Calculated properties

When crystalline germanium (Fd-3m) with 6.8×10²⁰ cm⁻³ of phosphorus impurities occupying 1.56% of the lattice sites (neutral dopants on a regular lattice, r2SCAN cell of the dopant-free crystal, SOC off, L valley used for the CBM) is calculated with HSE06 on r2SCAN geometries (remark: not checked against measurements; the sampled k-points may miss some valleys), the Fermi level referenced to the CBM in the charged, jellium-compensated undoped cell with as many conduction electrons is 0.406 eV. We ran HSE06 ΔSCF on r2SCAN+rVV10 geometries on a surface Si atom (bonded to 3 O, and to O of the adsorbate; 1.4 Å below the adsorbate-free surface's top heavy atom) beside the adsorbed product of the step OH* + CF3COOH → O2CCF3* + H2O on (101) surface of α-cristobalite SiO2 with a single-silanol density of 4.9 nm⁻² (θ = 0.61 nm⁻²) (remark: its lab check passed, but had no case like this; the product may have lower forms) and found that its Si 2p3/2 binding energy (referenced to the vacuum level of the adsorbate-free surface, calibrated to one measured line) is 109.12 eV and its Si 2p3/2 chemical shift referenced to the substrate's own Si 2p3/2 line is 0.43 eV. When silver in an interstitial position (Ag_i) in cubic Y2O3 (space group Ia-3) is calculated with DD-RSH-CAM (remark: the guest may have taken a host atom's site), the nearest-neighbour Ag–O distance, charge state -1 is 2.24 Å. We ran r2SCAN ΔSCF on an O atom (of a hydroxyl; neighbours In at 2.14 Å (which has 5 O), In at 2.20 Å (6 O), Zn at 2.47 Å (5 O); H at 0.994 Å; 0.99 Å from the defect) at interstitial H (charge +1; as a hydroxyl; nearest metals In at 2.5 Å, In at 2.7 Å, In at 2.7 Å, Zn at 2.8 Å and Zn at 3.0 Å) in a-InGaZnO (In:Ga:Zn = 5:1:6) (remark: a learned potential made the glass; without the cell's charged background, about 0.2 eV higher per unit of positive charge) and found that its XPS chemical shift ΔEb of the O 1s level relative to its mean in the defect-free film is 1.17 eV. We ran r2SCAN on r2SCAN+rVV10 geometries on a Hf atom (bonded to 4 I, and to O and 2 Ru of the surface) of intact adsorbed HfI4 on Ru(0001), with a quarter layer of O in hcp hollows (2×2) (coverage 0.99 per nm²) (remark: partly dissociated, with a bond stretched by over 18%; a bond of the surface opens) and found that its net Bader charge of the hafnium atom in the ground state is 1.99 e, its Hf Bader charge (core-hole state, incl. hole charge) is 1.67 e and its adsorbate's uptake of Bader electrons in response to core ionisation (overstates the charge transfer) is 1.10. When wurtzite-structure GaN containing 16.7 at.% calcium and 8.33 at.% tantalum relative to total cations (σ = 0, Ga36Ca8Ta4N48 SQS (one configuration), homogeneous P reversal, wurtzite → h-BN-like → inverted wurtzite) is calculated with r2SCAN meta-GGA (remark: not checked against measurements), the activation barrier for ferroelectric switching is 332.4 meV per formula unit, the energy difference between the reversed and initial states at fixed dopant positions is 16.1 meV per formula unit and the ½ΔP on switching, c-axis component is 122.5 μC cm⁻². We ran r2SCAN-D4//ωB97X-D3(BJ) on the gas-phase electron-impact dissociative ionization e + MoCl2Br → MoCl2⁺ + Br + 2e (remark: not checked against measurements) and found that its thermochemical threshold Eth(0 K) is 11.98 eV. We ran r2SCAN on r2SCAN+rVV10 geometries on a C atom (bonded to 2 H, O and C; C-O 1.46 Å, C-C 1.51 Å) of intact adsorbed Si(OEt)4 on clean a-InGaZnO4 slab (θ = 0.86 nm⁻²) (remark: one small patch, and a learned potential made the glass; at best metastable, as a reacted form is lower) and found that its net Bader charge of the carbon atom in the ground state is 0.46 e, its C Bader charge (core-hole state, incl. hole charge) is -0.61 e and its adsorbate's uptake of Bader electrons in response to core ionisation (overstates the charge transfer) is 0.13. When S replacing Sc at the coincidence interface between Al3Sc(111) and Ti(0001) (in place of scandium at 0.5 Å from the interface, solute coverage of one atom per 0.87 nm², 1 surface cells matched to 4, twisted by 0°, titanium under -1.6% and -1.6% strain) is calculated with r2SCAN meta-GGA (remark: not checked against measurements; an idealized interface, with no sites tried inside the Ti), the ΔE_seg from a substitutional site in bulk Al3Sc (negative = attractive) is -2.55 eV. We ran r2SCAN+rVV10 on iPrOH adsorbed on hydroxylated α-Al2O3(0001), with 15.3 bridging OH per nm² (molecularly adsorbed at 0.73 per nm²) and found that its shortest H-bond donated by the adsorbate (O–H···O, H···acceptor distance) is 1.63 Å, its largest adsorption-induced change in O-H bond length is 0.036 Å and its largest Δd(C-C) on adsorption is 0.010 Å. When the reaction Hf(CH3)2* + 2 F* → HfF2(CH3)2(g) at the added Hf atom (originally bonded to 6 F) on HfF4(100) with one added HfF4 unit (1.52 nm² cell) is calculated with ωB97M-V//r2SCAN+rVV10 (remark: not checked against measurements), the E_des(etch product) is 2.05 eV. We ran CCSD(T)//ωB97X-D3(BJ) on dissociative electron capture by gaseous HfBr2 to give HfBr⁻ and atomic bromine (remark: not checked against measurements) and found that its thermochemical threshold Eth(0 K) is 3.91 eV. When wurtzite AlN alloyed with Sb at 33.3% of the cation sites (unstressed, disorder represented by a single Al32Sb16N48 quasirandom cell) is calculated with r2SCAN+rVV10 (remark: the gap is narrow, which makes responses unsure), the effective IR-active phonon frequency for E ⊥ c is 350 cm⁻¹ and the effective polar phonon frequency parallel to c is 323 cm⁻¹. When the gas-phase reaction RhCp(CO)(PMe3) → RhCp(PMe3) + CO is calculated with a collision-limit estimate on ωB97M-V//PBE0-D3(BJ) (remark: not checked against measurements; unsure, as CCSD(T) disagrees; a ground state's spin is unsure), the common logarithm of an upper bound on the high-pressure-limit rate constant in s⁻¹ at 200 °C is -6.6, the common logarithm of an upper bound on the high-pressure-limit rate constant in s⁻¹ at 300 °C is -2.2 and the common logarithm of an upper bound on the high-pressure-limit rate constant in s⁻¹ at 400 °C is 0.9. When a recoiling Si atom in Si (space group Fd-3m) (bonded to 4 Si, 144-atom cell at 0 K, kicked along [1 0.31 -0.38], 56° from pointing at a bonded neighbour, on a line that passes 0.2 Å from the Si atom 4.5 Å ahead, one trajectory after a recoil of 17.2 eV) is calculated with r2SCAN molecular dynamics, the ΔE_pot at 4.17 fs (relative to the pristine crystal) is 1.13 eV, the ΔE_pot at 5.24 fs (relative to the pristine crystal) is 1.66 eV, the ΔE_pot at 7.44 fs (relative to the pristine crystal) is 2.76 eV, the ΔE_pot at 10.91 fs (relative to the pristine crystal) is 4.10 eV, the ΔE_pot at 17.07 fs (relative to the pristine crystal) is 5.13 eV and the ΔE_pot at 25.06 fs (relative to the pristine crystal) is 7.56 eV. We ran r2SCAN+rVV10 on one H2 molecule in HfO2 in non-crystalline form (closest guest–host pair H···O at 1.48 Å, in one cell's bottleneck, bounded by a ring of 4 Hf plus 4 O and centred 1.28 Å from the nearest atom of the glass without the guest) (remark: a learned potential made the glass; bonds of the glass change; for the intact gas, which may also react with the glass) and found that its hop distance over the barrier is 4.4 Å, its max net atomic shift over the hop (glass atoms only) is 0.2 Å, its single-jump Ea from the less stable side (coarser settings) is 1.72 eV and its ΔE‡ for that one hop from the deeper to the shallower site (coarser settings) is 2.16 eV. When tetragonal (P42/nmc) ZrO2 with Sn on 18.8% of the cation sites (stress-free, one quasi-random Zr26Sn6O64 cell) is calculated with DFT (PBEsol) (remark: the same calculation in r2SCAN+rVV10 missed its lab check), the mean static relative permittivity at constant strain is 66.1, the smallest principal static relative permittivity, strain-clamped is 20.4, the intermediate principal static κ at fixed strain is 83.4 and the highest principal static relative permittivity at constant strain is 94.4. When NbS (space group P-6m2) (no grain boundaries, completely diffuse surface scattering, orientation average) is calculated with r2SCAN + SOC + a Boltzmann size-effect model (remark: not checked against measurements; its bulk resistivity comes from a calculation that missed its lab check), the square-wire resistivity at 295 K and 5 nm linewidth is 36.7 μΩ·cm, the square-wire resistivity at 295 K and 10 nm linewidth is 27.9 μΩ·cm, the square-wire resistivity at 295 K and 20 nm linewidth is 23.7 μΩ·cm and the square-wire resistivity at 295 K and 50 nm linewidth is 21.3 μΩ·cm. When Si-doped InGaZnO4 (R3m, 6.25% of Zn sites, 7.7×10²⁰ cm⁻³) (crystal with Ga and Zn in separate layers, periodic array of neutral dopants, at the undoped r2SCAN lattice, site symmetry m) is calculated with r2SCAN meta-GGA (remark: not checked against measurements), the relative change in lattice parameter c on relaxing the cell is 0.321 %, the linear strain transverse to c on releasing the cell constraint is 0.039 %, the lattice strain Δa/a0 normalised by the number of dopant atoms per unit volume is 1.74 Å3 and the calculated band gap change due to dopant-induced lattice strain alone is -0.020 eV. We ran r2SCAN ΔSCF on r2SCAN+rVV10 geometries on an S atom (bonded to 2 H, and to Mo of the surface) of intact adsorbed H2S on Mo(110), with half a layer of O in threefold hollows (2×1) (coverage 0.89 per nm²) (remark: at best metastable, as a reacted form is lower) and found that its S 2p3/2 XPS peak position on a Fermi-referenced binding-energy scale calibrated with one measured line is 164.14 eV. We ran transition-state theory on rev-vdW-DF2//r2SCAN+rVV10 on the reaction [CH3O3S]* + HfCp(NMe2)3 → NMe2* + [CH3O3S]Hf(C5H5)(NMe2)2 (HfCp(NMe2)3 = (cyclopentadienyl)tris(dimethylamido)hafnium) at a full inhibitor layer of methanesulfonic acid (bound by MeSO3H + NH2* → CH3SO3* + NH3; 3.4 per nm²), less one molecule per cell, on NH2/NH-terminated amorphous Si3N4 (4.3 NH2/nm², 4.3 NH/nm²) (1.16 nm² slab cell, gas phase at 10 Pa) (remark: not checked against measurements; a higher saddle may lie on the way; an unconfirmed saddle; its edge-sharing tetrahedra may be unusually reactive; one patch of a glass that a learned potential made; the slab has a lower form; with estimated vibrations) and found that its base-10 logarithm of the per-site net rate in s⁻¹ at 150 °C, assuming no competing reactions is -33.9, its base-10 logarithm of the per-site net rate in s⁻¹ at 250 °C, assuming no competing reactions is -28.3 and its base-10 logarithm of the per-site net rate in s⁻¹ at 350 °C, assuming no competing reactions is -24.4. When tin-site magnesium (Mg_Sn) in rutile SnO2 (ground-state structure at each charge state q) is calculated with r2SCAN meta-GGA (remark: not checked against measurements), the lowest eigenvalue of the elastic dipole tensor in charge state -2, with the Fermi level at the VBM (positive for lattice expansion) is 0.1 eV, the intermediate principal value of the force dipole tensor (elastic dipole, positive for dilation of the crystal) in the -2 charge state, EF at the valence band top is 0.4 eV and the maximum eigenvalue of the elastic dipole tensor Pij for q = -2 and EF = E_VBM (positive = expansive) is 4.9 eV. We ran r2SCAN-D4//ωB97X-D3(BJ) on the gas-phase EI fragmentation pathway AcOH + e⁻ → [CH3CO]⁺ + OH + 2e⁻ (parent molecule: acetic acid) and found that its thermochemical threshold Eth(0 K) is 11.59 eV. When gallium on the arsenic site (Ga_As) in zincblende GaAs (space group F-43m) (charge -1, spin 1/2, about C3v symmetry, nucleus: Ga with 4 Ga at 2.38 to 2.55 Å, part of the defect and with the most spin) is calculated with DD-PBE0 on HSE06 geometries, the net spin within the atom's Voronoi cell is 0.209 electrons. When an In atom (neighbours O at 1.97, 2.04, 2.09 and 2.10 Å; nearest metal In at 3.06 Å; 2.56 Å from the defect) at an O vacancy (charge +1; the missing O was bonded to 4 In; nearest metals In at 2.1 Å, In at 2.2 Å, In at 2.6 Å, In at 2.6 Å and In at 3.7 Å) in a-InGaZnO (In:Ga:Zn = 3:1:1) is calculated with LAK on r2SCAN geometries (remark: a learned potential made the glass; it may ionize in a larger cell; this form is never the stable one in HSE06), the s-projected atomic spin population (PAW sphere) is 0.003 electrons, the np↑ − np↓ within the atomic PAW sphere is -0.002 electrons and the atomic d spin population ρd within the PAW radius is 0.000 electrons. When wurtzite Al0.75Sc0.25N alloyed with Be at 2.08% of the metal sites and O at 2.08% of the non-metal sites (single-domain, fully relaxed Al35Sc12BeN47O supercell, one special quasi-random structure) is calculated with r2SCAN+rVV10, the piezoelectric tensor component e33 at fixed internal coordinates is -0.50 C/m², the e33 − e33^(0), with e33^(0) the clamped-ion term is 2.77 C/m² and the clamped-ion elastic stiffness constant c33 is 386 GPa. When the gas-phase reaction HfF3(OH) → HfF2(OH) + F is calculated with a collision-limit estimate on ωB97M(2)//PBE0-D3(BJ) (remark: not checked against measurements), the common logarithm of an upper bound on the high-pressure-limit rate constant in s⁻¹ at 200 °C is -55.5, the common logarithm of an upper bound on the high-pressure-limit rate constant in s⁻¹ at 300 °C is -42.9 and the common logarithm of an upper bound on the high-pressure-limit rate constant in s⁻¹ at 400 °C is -34.0. We ran r2SCAN meta-GGA on CdTe (space group F-43m) (stretched along [100], otherwise unconstrained) (remark: on a k-mesh that may miss the band edges) and found that its calculated E_gap (tensile strain = 27.5%) is 0.00 eV and its calculated E_gap (tensile strain = 30%) is 0.00 eV. We ran harmonic transition-state theory on RPBE//rev-vdW-DF2 on the reaction MoNBr* → MoN* + Br* on Mo/N-terminated β-Mo2N(001) (remark: the saddle has no imaginary mode on a rigid slab) and found that its 200 °C forward rate constant, log10(k/s⁻¹) is 2.5, its 300 °C forward rate constant, log10(k/s⁻¹) is 4.3, its 400 °C forward rate constant, log10(k/s⁻¹) is 5.5 and its 300 °C reverse rate constant per site at unit coverages, log10(k/s⁻¹) is 10.3. When a Ga atom (neighbours O at 1.82, 1.83 and 1.87 Å; H at 1.71 Å; nearest metal Ga at 2.82 Å; 1.68 Å from the defect) at an O vacancy holding one H (charge 0; as H on metal; the missing O was bonded to 3 Ga; nearest metals Ga at 1.7 Å, Ga at 1.9 Å, Ga at 2.2 Å, Zn at 3.1 Å and Ga at 3.1 Å) in amorphous Ga-Zn oxide (Ga:Zn = 2:1) is calculated with HSE06 on r2SCAN geometries (remark: not checked against measurements; a learned potential made the glass; this method's Ga and In couplings were 30 to 70% too small in two measured radicals; the isotropic part lacks core polarization; this form is never the stable one in HSE06), the isotropic component of the ⁶⁹Ga hyperfine coupling tensor is 78.0 MHz, the smallest-magnitude principal value of the ⁶⁹Ga hyperfine tensor is 59.0 MHz, the gallium-69 principal hyperfine parameter A of intermediate magnitude is 63.0 MHz and the gallium-69 principal hyperfine parameter A of largest magnitude is 114 MHz. When 2-atom Cu cluster on the clean buckled-dimer Ge(100)-p(2×2) surface (best structure from the search, no reaction with the substrate) is calculated with HSE06+D3(BJ)//r2SCAN+rVV10 (remark: the same calculation in r2SCAN+rVV10 missed its lab check; an atom lies within the surface), the binding energy per atom relative to isolated adatoms (positive = bound) is 0.42 eV, the dissociation energy for loss of one atom as an isolated adatom is 0.83 eV and the E_bind per atom, free-atom reference (positive = stable) is 2.98 eV. We ran r2SCAN+rVV10 on Ce-doped polar orthorhombic Hf0.5Zr0.5O2 (Pca2₁) with Ce on 12.5% of cation sites ((111) film, biaxial strain ε = -2%, one quasi-random cation arrangement in a Hf14Zr14Ce4O64 cell) and found that its density is 8.231 g cm⁻³ and its effective polar phonon wavenumber is 300 cm⁻¹.